DFT results

- clean Si(111)-(2×2) adatom reconstruction, reaction Al(CH3)3(g) → Al(CH3)2* + CH3* (dissociative adsorption; Al(CH3)2 goes to the Si rest atom and CH3 to the Si adatom) at an adatom and the nearest rest atom (bare Si and bare Si), in-plane supercell area 1.54 nm²: r²SCAN+rVV10 d(Al–Si) at the TS (bond formed) 2.59 Å, d(C–Si) at the TS (bond formed) 2.48 Å, transition-state interatomic distance of the Al–C bond broken in the reaction 2.14 Å, minimum possible magnitude of the imaginary frequency at the saddle point 325 1/cm